Calculated properties

## elemental iron (Im-3m), substitutional Si (Fe site) at the 1/2⟨111⟩ dislocation of edge character, Burgers vector 1/2⟨111⟩, line along ⟨112⟩, glide plane (110), one defect per 7.0 Å of line
RPBE results
remark: functionals differ widely in iron
Hirshfeld-projected atomic moment of silicon at a bulk site, away from the dislocation: 0.10 μ_B